First-principles data

When InGa2AlO6 (space group Cm) is calculated with r²SCAN, the high-frequency dielectric constant is 3.65, the minimum optical phonon frequency at q = 0 is 104 cm^-1 and the highest Γ-point phonon frequency including LO–TO splitting is 793 cm^-1.
We ran GGA-PBEsol on NiGa7Al8Sb16 (space group P1) and found that its volume per atom is 28 Å3/atom.